Simulation summary

pristine TiN(100), reaction C4H7O2* → C4H7O* + O* at a full inhibitor layer of butanoic acid (bound by nPrCOOH → C4H7O2* + ½ H2; 5.6 per nm²), 1.78 nm² periodic slab model by r²SCAN+rVV10 (remark: this method missed its lab check on layers' densities and losses; the products may lie far above their lowest places) → reaction energy to the adsorbed products 2.12 eV
amorphous HfO2 surface with 6.7 F atoms per nm², reaction MoO2Cl2 → MoO2Cl* + Cl* (with one of the surface's O pulled off it and onto the Mo in the product's settled form), 1.19 nm² periodic slab model by optB88-vdW//r²SCAN+rVV10 (remark: not checked against measurements; one patch of a glass that a learned potential made; the slab has a lower form) → reaction energy to the adsorbed products relative to the separated reactants (annealed surface) -1.80 eV
bare ruthenium(0001), reaction Al(iBu)3 → Al(iBu)2* + iBu* (Al(iBu)3 = triisobutylaluminium) at a full inhibitor layer of aniline (bound by aniline → C6H6N* + ½ H2; 1.9 per nm²), less one molecule per cell,, 1.57 nm² periodic slab model by optB88-vdW//r²SCAN+rVV10 (remark: not checked against measurements) → energy change of reaction from isolated reactants to adsorbed products -2.55 eV
a-SiO2 with an OH site density of 4.1 sites/nm², reaction O-H* + Cu(dmap)2 → O-Cu(dmap)* + Hdmap (Cu(dmap)2 = bis(1-dimethylamino-2-propoxo)copper), 1.45 nm² periodic slab model by HSE06-D3(BJ)//r²SCAN+rVV10 (remark: not checked against measurements; one patch of a glass that a learned potential made; the slab has a lower form) → energy change of reaction from isolated reactants to adsorbed products -1.89 eV, reaction energy between isolated reactants and isolated products -0.87 eV, energy of desorption of the volatile product 1.02 eV
bare copper(111), reaction [C3H7O]* + HfCp(NMe2)3 → NMe2* + [C3H7O]Hf(C5H5)(NMe2)2 (HfCp(NMe2)3 = (cyclopentadienyl)tris(dimethylamido)hafnium) at a full inhibitor layer of isopropanol (bound by iPrOH → C3H7O* + ½ H2; 3.4 per nm²), 1.48 nm² periodic slab model by rev-vdW-DF2//r²SCAN+rVV10 (remark: not checked against measurements) → energy change of reaction from isolated reactants to adsorbed products -0.66 eV, reaction energy between isolated reactants and isolated products -0.05 eV